First-principles data

formula & case & method & remark & result \\
\hline
HfO$_2$(001) (monoclinic, clean surface) & Si atom (in Cl4Si2; bonded to 2 Cl and Si, and to O of the surface; one of 2 alike) of reacted Si2Cl6 (split into Cl4Si2 (on O) and 2 × Cl (on Hf)), adsorbed at an areal density of 0.95/nm² & r2SCAN+rVV10 & the surface is metastable, as it has a lower form; other products may be lower & shortest Si–Cl bond length 2.03 Å; largest bonded Si–Cl distance 2.04 Å; d(Si–Si) 2.34 Å; bond length between adsorbate Si and surface O 1.61 Å; perpendicular height above the outermost heavy atom of the adsorbate-free substrate 2.2 Å \\
clean InP(110) & Si atom (in Cl3Si; bonded to 3 Cl, and to P of the surface) of reacted SiCl4 (split into Cl3Si (on P) and Cl (on In)), adsorbed at an areal density of 0.68/nm² & r2SCAN+rVV10 & other products may be lower & shortest Si–Cl bond length 2.02 Å; largest bonded Si–Cl distance 2.07 Å; bond length between adsorbate Si and surface P 2.20 Å; perpendicular height above the outermost heavy atom of the adsorbate-free substrate 1.4 Å \\